Within HSE, interstitial F in BN [F-43m] (charge +1) (remark: from a small supercell, whose images affect the defect strongly) is found to have a distance from F to N (the nearest N) of 1.35 Å, a stretching force constant between F and N (the nearest N) of 33.5 eV/Å², a distance from F to B (the nearest B) of 1.37 Å, a stretching force constant between F and B (the nearest B) of 23.5 eV/Å², a distance from F to N (the 2nd nearest N) of 1.89 Å and a stretching force constant between F and N (the 2nd nearest N) of 18.3 eV/Å².